Calculated properties

the Boltzmann equation for a metal (on r²SCAN's electron-phonon coupling, with PBEsol's spin-orbit correction) predicts that LiPt₇ (Fm3̄m, #225) has an electron mean free path λ at 300 K (r2SCAN, with any SOC correction) of 5.0 nm, a phonon contribution to the electrical resistivity at 300 K at the r2SCAN level, with any spin-orbit coupling (SOC) correction included of 15.67 micro-ohm cm, an electrical resistivity of a square nanowire 8 nm wide at 300 K (r2SCAN, with any SOC correction) of 24.4 micro-ohm cm, an electron Drude lifetime τ_D at T = 300 K from r2SCAN, with spin–orbit correction if any of 9.2 fs, a ratio of worst-direction to best-direction resistivity in r2SCAN, after any SOC correction of 1.00 and an electrical resistivity due to phonon scattering at 300 K in the direction of highest conductivity (r²SCAN plus any spin-orbit coupling correction) of 15.67 micro-ohm cm.

the Boltzmann equation for a metal (on r²SCAN's electron-phonon coupling, with PBEsol's spin-orbit correction) gives YHf₂N₃ (P3̄m1, #164) an electron mean free path λ at 300 K (r2SCAN, with any SOC correction) of 6.9 nm, a phonon contribution to the electrical resistivity at 300 K at the r2SCAN level, with any spin-orbit coupling (SOC) correction included of 15.62 micro-ohm cm, an electrical resistivity of a square nanowire 8 nm wide at 300 K (r2SCAN, with any SOC correction) of 28.5 micro-ohm cm, an electron Drude lifetime τ_D at T = 300 K from r2SCAN, with spin–orbit correction if any of 6.8 fs, a ratio of worst-direction to best-direction resistivity in r2SCAN, after any SOC correction of 1.05 and an electrical resistivity due to phonon scattering at 300 K in the direction of highest conductivity (r²SCAN plus any spin-orbit coupling correction) of 15.11 micro-ohm cm.

phonons alone in r²SCAN, at 300 K gives Ho₂GaSe (Cmcm, #63) an electron mean free path λ at 300 K (r2SCAN, with any SOC correction) of 6.9 nm and a phonon contribution to the electrical resistivity at 300 K of 37.93 micro-ohm cm.

the Boltzmann equation for a metal (on r²SCAN's electron-phonon coupling, with PBEsol's spin-orbit correction) predicts that TaBeB (P6̄m2, #187) has an electron mean free path λ at 300 K (r2SCAN, with any SOC correction) of 77.6 nm, a phonon contribution to the electrical resistivity at 300 K at the r2SCAN level, with any spin-orbit coupling (SOC) correction included of 11.92 micro-ohm cm, an electrical resistivity of a square nanowire 8 nm wide at 300 K (r2SCAN, with any SOC correction) of 96.8 micro-ohm cm, an electron Drude lifetime τ_D at T = 300 K from r2SCAN, with spin–orbit correction if any of 120.8 fs, a ratio of the largest to the smallest principal resistivity of 1.02 and an electron-phonon resistivity at 300 K along the direction of highest conductivity of 11.85 micro-ohm cm.

the Boltzmann equation for a metal (on r²SCAN's electron-phonon coupling, with PBEsol's spin-orbit correction) gives IrB₃ (P6₃/mmc, #194) an electron mean free path λ at 300 K (r2SCAN, with any SOC correction) of 2.7 nm, a phonon contribution to the electrical resistivity at 300 K at the r2SCAN level, with any spin-orbit coupling (SOC) correction included of 29.27 micro-ohm cm, an electrical resistivity of a square nanowire 8 nm wide at 300 K (r2SCAN, with any SOC correction) of 16.7 micro-ohm cm, an electron Drude lifetime τ_D at T = 300 K from r2SCAN, with spin–orbit correction if any of 3.8 fs, a ratio of the largest to the smallest principal resistivity of 4.20 and an electron-phonon resistivity at 300 K along the direction of highest conductivity of 14.41 micro-ohm cm.

the Boltzmann equation for a metal (on r²SCAN's electron-phonon coupling, with PBEsol's spin-orbit correction) gives Ta₃Re (Fm3̄m, #225) an electron mean free path λ at 300 K (r2SCAN, with any SOC correction) of 8.6 nm, a phonon contribution to the electrical resistivity at 300 K of 8.62 micro-ohm cm, an electrical resistivity of a square nanowire 8 nm wide at 300 K (r2SCAN, with any SOC correction) of 17.4 micro-ohm cm, an electron Drude lifetime τ_D at T = 300 K from r2SCAN, with spin–orbit correction if any of 10.6 fs, a ratio of worst-direction to best-direction resistivity in r2SCAN, after any SOC correction of 1.00 and an electrical resistivity due to phonon scattering at 300 K in the direction of highest conductivity (r²SCAN plus any spin-orbit coupling correction) of 8.62 micro-ohm cm.

the Boltzmann equation for a metal (on r²SCAN's electron-phonon coupling, with PBEsol's spin-orbit correction) gives rutile IrO₂ an electron mean free path λ at 300 K (r2SCAN, with any SOC correction) of 11.8 nm, a phonon contribution to the electrical resistivity at 300 K at the r2SCAN level, with any spin-orbit coupling (SOC) correction included of 13.25 micro-ohm cm, an electrical resistivity of a square nanowire 8 nm wide at 300 K (r2SCAN, with any SOC correction) of 24.2 micro-ohm cm, an electron Drude lifetime τ_D at T = 300 K from r2SCAN, with spin–orbit correction if any of 33.6 fs, a ratio of the largest to the smallest principal resistivity of 1.63 and an electron-phonon resistivity at 300 K along the direction of highest conductivity of 11.53 micro-ohm cm.

phonons alone in r²SCAN, at 300 K gives Mg2ScO3 (Immm) an electron mean free path λ at 300 K (r2SCAN, with any SOC correction) of 6.1 nm and a phonon contribution to the electrical resistivity at 300 K of 42.36 micro-ohm cm.

phonons alone in r²SCAN, at 300 K gives Ti2GeSi3 (Pmmn) an electron mean free path λ at 300 K (r2SCAN, with any SOC correction) of 13.9 nm and a phonon contribution to the electrical resistivity at 300 K at the r2SCAN level, with any spin-orbit coupling (SOC) correction included of 19.71 micro-ohm cm.

phonons alone in r²SCAN, at 300 K predicts that Sc2ZrN3 (P-3m1) has an electron mean free path λ at 300 K (r2SCAN, with any SOC correction) of 9.7 nm and a phonon contribution to the electrical resistivity at 300 K at the r2SCAN level, with any spin-orbit coupling (SOC) correction included of 18.02 micro-ohm cm.

phonons alone in r²SCAN, at 300 K gives Ti5Si2C3 (R-3m) an electron mean free path λ at 300 K (r2SCAN, with any SOC correction) of 9.9 nm and a phonon contribution to the electrical resistivity at 300 K at the r2SCAN level, with any spin-orbit coupling (SOC) correction included of 18.39 micro-ohm cm.

phonons alone in r²SCAN, at 300 K gives Y₃Si₂ (P4/mbm, #127) an electron mean free path λ at 300 K (r2SCAN, with any SOC correction) of 2.6 nm and a phonon contribution to the electrical resistivity at 300 K at the r2SCAN level, with any spin-orbit coupling (SOC) correction included of 93.98 micro-ohm cm.

the Boltzmann equation for a metal (on r²SCAN's electron-phonon coupling, with PBEsol's spin-orbit correction) predicts that Pt₈Zn (I4/mmm, #139) has an electron mean free path λ at 300 K (r2SCAN, with any SOC correction) of 4.6 nm, a phonon contribution to the electrical resistivity at 300 K at the r2SCAN level, with any spin-orbit coupling (SOC) correction included of 19.52 micro-ohm cm, an electrical resistivity of a square nanowire 8 nm wide at 300 K (r2SCAN, with any SOC correction) of 25.8 micro-ohm cm, an electron Drude lifetime τ_D at T = 300 K from r2SCAN, with spin–orbit correction if any of 9.9 fs, a ratio of the largest to the smallest principal resistivity of 1.14 and an electron-phonon resistivity at 300 K along the direction of highest conductivity of 17.96 micro-ohm cm.

phonons alone in r²SCAN, at 300 K predicts that NaBaNb2O6 (P4/mmm) has an electron mean free path λ at 300 K (r2SCAN, with any SOC correction) of 13.8 nm and a phonon contribution to the electrical resistivity at 300 K at the r2SCAN level, with any spin-orbit coupling (SOC) correction included of 16.42 micro-ohm cm.

the Boltzmann equation for a metal (on r²SCAN's electron-phonon coupling, with PBEsol's spin-orbit correction) predicts that LiPdBi₂ (P3̄m1, #164) has an electron mean free path λ at 300 K (r2SCAN, with any SOC correction) of 8.2 nm, a phonon contribution to the electrical resistivity at 300 K at the r2SCAN level, with any spin-orbit coupling (SOC) correction included of 23.51 micro-ohm cm, an electrical resistivity of a square nanowire 8 nm wide at 300 K (r2SCAN, with any SOC correction) of 33.9 micro-ohm cm, a τ_Drude(300 K) of 9.6 fs, a ratio of worst-direction to best-direction resistivity in r2SCAN, after any SOC correction of 2.42 and an electrical resistivity due to phonon scattering at 300 K in the direction of highest conductivity (r²SCAN plus any spin-orbit coupling correction) of 18.92 micro-ohm cm.

phonons alone in r²SCAN, at 300 K predicts that Nb₂CuSi₂ (Immm, #71) has an electron mean free path λ at 300 K (r2SCAN, with any SOC correction) of 6.3 nm and a phonon contribution to the electrical resistivity at 300 K at the r2SCAN level, with any spin-orbit coupling (SOC) correction included of 23.46 micro-ohm cm.